First-principles data

| formula | symmetry | system | functional | remark | distance between C and its nearest neighbor O in the +1 charge state [Å] | C off-site displacement, q = +1 [Å] | distance between C and its nearest neighbor Zr in the -2 charge state [Å] | C off-site displacement, q = -2 [Å] |
|---|---|---|---|---|---|---|---|---|
| monoclinic HfZrO<sub>4</sub> | P2<sub>1</sub> | substitutional C impurity at the O site, ordered alloy, lattice site 2a, coordination shell Zr ×2, Hf ×2, O ×4 at avg. 2.38 Å | DD-RSH-CAM | this charge state isn't settled | 1.42 | 0.45 | 2.07 | 0.06 |